Q: What does r²SCAN+rVV10 give for a film of ZnV₂O₆(001) [C2/m] on CrSBr(001) [Pmmn]?
A: The work of interfacial separation is 0.27 J/m2, the shortest film–substrate distance is 3.23 Å and the interface dipole potential step ΔV is 0.15 eV.

Task: estimate the r²SCAN+rVV10 result for Au(001) on graphite-type C(0001) (remark: this method failed its lab check).
Answer: work of separation (WoS) 0.49 J/m2, min(W_sep, 2γ_metal) 0.49 J/m2 and contact angle θ 130 °
As measured, Au on C (diamond) has a work of adhesion of 0.12 J/m² (liquid metal, contact angle).

Task: estimate the r²SCAN+rVV10 result for a film of Co(0001) [P6₃/mmc] on CdZnTe₂(100) [P4̄m2] [zincblende (110)].
Answer: shortest film–substrate distance 2.44 Å and interface dipole potential step ΔV 0.80 eV

Task: estimate the r²SCAN result for ScAu deposited on AlN(101̄0).
Answer: interfacial energy σ 0.71 J/m2

Task: estimate the r²SCAN with HSE06 band edges result for CaSi deposited on BeTe(110) (remark: this method failed a lab check: a barrier's change between two contacts on one III–V crystal; this method failed a lab check: a barrier's change between two nitrides or other such compounds on Si or Ge).
Answer: electron injection barrier 1.79 eV and hole injection barrier 0.62 eV

Q: What does r²SCAN+rVV10 with HSE06 band edges give for F-43m ZnS(100) on I-42d ZnSiAs2(100), fit 3 (remark: not checked against measurements)?
A: The VBO (ZnS − ZnSiAs₂) is -1.10 eV and the CBO (ZnS − ZnSiAs₂) is 0.61 eV.

Task: estimate the r²SCAN+rVV10 result for a film of SnO(001) [P4/nmm] on CaGe₂O₅(010) [P1̄].
Answer: work of interfacial separation 0.48 J/m2, shortest film–substrate distance 2.25 Å and interface dipole potential step ΔV 0.04 eV

Q: What does HSE give for interstitial H at the interface between SiO₂ and Si(110), modelled as abrupt (2D concentration of 1.59×10¹⁴ atoms per cm²) (remark: another sort of site lies lower; a nearly equal site gives another shift; an idealized interface; this method failed its lab check)?
A: The energy change on moving the impurity from bulk silicon to the interface is -0.23 eV.

Q: What does r²SCAN+rVV10 with HSE06 band edges give for AlF₃(011̄2) [R3̄c]/AlN(101̄0) [P6₃mc]?
A: The VBO (AlF₃ − AlN) is -4.44 eV and the CBO (AlF₃ − AlN) is 0.66 eV.

Q: What does r²SCAN give for interfacial arsenic impurity on germanium lattice sites, NiGe(010) on Ge(001) (2D concentration of 1.55×10¹⁴ atoms per cm²) (remark: an idealized interface; this method failed its lab check)?
A: The E(Ge site, bulk NiGe) − E(main interface site) is 0.20 eV.

Q: What does HSE06+SOC give for Al0.375Ga0.625As0.4375Sb0.5625/In0.375Ga0.625As0.375Sb0.625 on InP0.8125Sb0.1875(001)?
A: The CBO (In₀.₃₇₅Ga₀.₆₂₅As₀.₃₇₅Sb₀.₆₂₅ − Al₀.₃₇₅Ga₀.₆₂₅As₀.₄₃₇₅Sb₀.₅₆₂₅) is -0.437 eV, the VBO (Al₀.₃₇₅Ga₀.₆₂₅As₀.₄₃₇₅Sb₀.₅₆₂₅ − In₀.₃₇₅Ga₀.₆₂₅As₀.₃₇₅Sb₀.₆₂₅) is -0.262 eV, the calculated Eg(Al₀.₃₇₅Ga₀.₆₂₅As₀.₄₃₇₅Sb₀.₅₆₂₅) is 1.034 eV and the calculated Eg(In₀.₃₇₅Ga₀.₆₂₅As₀.₃₇₅Sb₀.₆₂₅) is 0.336 eV.

Q: What does r²SCAN+rVV10 give for a film of Tm(101̄0) [P6₃/mmc] on WSe₂(0001) [P6₃/mmc]?
A: The shortest film–substrate distance is 2.69 Å and the interface dipole potential step ΔV is -0.75 eV.